{"compound": "c-boron monoarsenide", "system": "H-H pair (H_i–H_i), charge 0, atom: As with 1 H at 1.50 Å and 3 B at 2.04 Å, 1.5 Å from the defect", "method": "r2SCAN ΔSCF", "remark": "such values missed their lab check", "ΔEB(As 3d) relative to the perfect crystal [eV]": 0.03, "initial-state contribution to the As 3d core-level shift relative to the perfect crystal [eV]": 0.03, "core-hole screening component of the arsenic 3d XPS chemical shift vs. the defect-free crystal [eV]": 0.00}